monoclinic LuScCF2 (C2/m) by SevenNet-l3i5+D3(BJ) (machine-learned potential) => bulk modulus B0 72 GPa
trigonal MgCd2Zn5S8 (P3m1) by PET-OMat-S+D3(BJ) (machine-learned potential) => bulk modulus B0 68 GPa